Computed values

compound	space group	system	functional	remark	result
hafnium(IV) carbide	Fm-3m	tensile axis ∥ [100], all other σij = 0	RPBE	the same calculation in r2SCAN missed its lab check; in r2SCAN an instability sets in before the peak	theoretical tensile strength, taken at the first true-stress peak 30.1 GPa
reaction Al(CH3CH(CH2)CH3)3* → Al(CH3CH(CH2)CH3)2* + CH3CH(CH2)CH3* on Al/Ni-terminated NiAl(110) precovered with 1.8 acac per nm²	-	1.64 nm² cell, acac: acetylacetonate	rev-vdW-DF2	-	breaking Al-C bond distance at the TS 3.79 Å; magnitude of the imaginary vibrational wavenumber at the saddle point, slab kept rigid 71 cm-1; Bader charge on the adsorbate in the transition state (net) -0.22 e; E_ZPE(TS) − E_ZPE(IS) -0.03 eV
amorphous InGaZnO4 bearing OH, reconstructed and then loaded with 3.4 HF per square nanometre	-	recoil ejection of ZnF from the surface, ZnF with its shared ligands kicked outward normal to the surface, its Zn bonded to 3 surface O atoms and its F atoms making 1 bonds to surface Zn, Zn 1.29 Å under the uppermost atom, 1.16 nm², 0 K	r²SCAN molecular dynamics	not checked against measurements; may be off, as the trajectory didn't conserve energy well; a learned potential made the glass; the threshold for a recoil of one of its atoms alone could be quite different	Eth for ejection of Zn as ZnF(OH) 8.47 eV
amorphous In-Ga-Zn oxide (In:Ga:Zn = 10:1:1)	-	O atom (bonded to 2 In and 1 Zn; 3.23 Å from the defect) at an O vacancy with one H 2.5 Å away (charge -1; as H on metal; the missing O was bonded to 2 In and 1 Ga; the metals nearest to the vacant site are In at 1.4 Å, Ga at 1.6 Å, In at 2.2 Å, In at 3.2 Å and In at 3.5 Å)	r²SCAN	not checked against measurements; a learned potential made the glass; metals trap two of the electrons, and in HSE06 such forms are almost never as stable as charge +1; without the cell's charged background, about 0.2 eV higher per unit of positive charge; with the core hole its sign may differ	O 1s binding energy shift without final-state effects, relative to the O average in the defect-free film -0.20 eV; O 1s binding energy shift without final-state effects, relative to the same atom in the absence of the defect 0.05 eV
bare (10-10) face of GaN	-	surface N atom (bonded to 3 Ga, and to Mg of the adsorbate; level with the adsorbate-free surface's top heavy atom) beside intact adsorbed MgCp2, adsorption density 1.01 nm⁻²	r²SCAN+rVV10	partly dissociated, with a bond stretched by over 18%	d_min(N–Ga) 1.90 Å; longest N-Ga bond distance 1.93 Å; N–Mg bond length to the adsorbate 2.09 Å
polar orthorhombic (Pca21) HfO2 with Sc on 6.25% of the cation sites and Mo on 3.12% of the cation sites	-	stress-free, one quasi-random Hf29Sc2MoO64 cell, uniform polarization reversal with oxygen crossing the cation planes, through Pbcm	r²SCAN+rVV10	-	cell volume per cation at the saddle point 32.20 Å3; calculated bandgap energy (at the transition state) 2.17 eV
gaseous SnCl2(OEt)	-	name: dichloro(ethoxo)tin	G0W0@ωB97X-D3(BJ)//ωB97X-D3(BJ)	not checked against measurements	binding energy of the occupied level numbered 19 from the HOMO, degenerate sets counted once 17.2 eV; binding energy of the occupied level numbered 20 from the HOMO, degenerate sets counted once 20.8 eV; binding energy of the occupied level numbered 21 from the HOMO, degenerate sets counted once 24.4 eV; binding energy of the occupied level numbered 22 from the HOMO, degenerate sets counted once 24.8 eV; binding energy of the occupied level numbered 23 from the HOMO, degenerate sets counted once 25.1 eV; binding energy of the occupied level numbered 24 from the HOMO, degenerate sets counted once 30.6 eV
amorphous In-Ga-Zn oxide (In:Ga:Zn = 2:1:3)	-	O atom (bonded to 2 In, 1 Ga and 1 Zn; to 2 In, 1 Ga and 2 Zn without the defect; 3.39 Å from the defect) at interstitial H (charge -1; as a hydroxyl; nearest metals Zn at 2.4 Å, Zn at 2.5 Å, Ga at 2.5 Å, In at 2.8 Å and Ga at 3.0 Å)	r²SCAN	not checked against measurements; a learned potential made the glass; metals trap two of the electrons, and in HSE06 such forms are almost never as stable as charge +1; includes a lasting rearrangement of the glass; without the cell's charged background, about 0.2 eV higher per unit of positive charge; with the core hole its sign may differ	O 1s binding energy shift without final-state effects, relative to the O average in the defect-free film -0.06 eV; O 1s binding energy shift without final-state effects, relative to the same atom in the absence of the defect -0.19 eV
β-phase Si3N4 (0001) surface with areal densities of 6.0 NH2/nm² and 6.0 NH/nm²	-	band of the Si-N stretch of NH2 bonded to Si (mixed with the motion of the slab's own bonds; 5 modes per cell) at the reacting site before the step Ru(dmbd)(CO)3 → Ru(dmbd)(CO)2* + CO (dmbd = 2,3-dimethylbutadiene), cell area 1.5 nm²	rev-vdW-DF2	not checked against measurements	out-of-plane IR intensity per cell 99 km/mol
hydroxylated α-Al2O3(0001) surface (15.3 bridging OH/nm²)	-	etch step *Al + *OH + HF(g) + HF(g) → *Al-F + HF(g) + H2O(g) (HF turning OH into H2O, with a second HF as the proton's relay), 1.37 nm² surface cell	RPBE//r²SCAN+rVV10	not checked against measurements; a barrierless path may exist; a higher saddle may lie on the way; a lower path may exist; a surface atom is also pulled from its site; the saddle covers only a later part of the step; the saddle covers only part of the step	reverse activation barrier relative to the adsorbed products 0.86 eV
gallium(III) antimonide	F-43m	recoil event initiated on the gallium sublattice, struck atom bonded to 4 Sb, 24.8 eV transferred, single event, 144 atoms per cell, 0 K, initial momentum along [-1 0.15 0.55], 46° off the direction to a bonded atom, Sb lying 4.9 Å downrange at a lateral offset of 1.2 Å	r²SCAN molecular dynamics	-	recoil atom displacement after 5.39 fs 0.44 Å; recoil atom displacement after 8.16 fs 0.67 Å; recoil atom displacement after 12.41 fs 1.00 Å; recoil atom displacement after 18.32 fs 1.45 Å; recoil atom displacement after 25.96 fs 2.00 Å; recoil atom displacement after 38.46 fs 2.88 Å
reaction chd* → cyclo[CH2CHCHCHCHCH]* + H* on Ru(0001) precovered with 1.3 cod per nm²	-	1.59 nm² cell, chd: 1,3-cyclohexadiene, cod: 1,5-cyclooctadiene	RPBE//rev-vdW-DF2	the clean surface's cell may differ in width	TS energy shift, covered minus clean surface, gas-referenced 0.47 eV